Computed values

Crystal & Symmetry & System & Theory & Remark & Change in beryllium 1s binding energy from its perfect-crystal value [eV] & Be 1s BE shift due to initial-state effects, relative to the perfect lattice [eV] & ΔE$_B$(Be 1s) due to final-state effects (vs. the pristine host) [eV] \\
\hline
wurtzite BeO & P63mc & F on O's site next to interstitial H, charge 0, atom: Be with 1 F at 1.56 Å and 3 O at 1.62 Å, 1.6 Å from the defect & r2SCAN ΔSCF & such values missed their lab check, which had only other elements & 0.42 & 0.26 & 0.16 \\